First-principles data

compound	symmetry	theory	result
W$_{4}$STe$_{7}$	Pm, no. 6	rev-vdW-DF2	harmonic mean of the directional hole effective masses 1.887 m0
Cu2ClI	P3m1	GFN1-xTB (tight binding)	harmonic mean of the directional hole effective masses 1.161 m0; polycrystalline shear modulus in the Voigt-Reuss-Hill approximation 14.77 GPa; isotropic Young's modulus in the Voigt–Reuss–Hill (VRH) scheme 40.57 GPa; C11 75.84 GPa; C12 42.79 GPa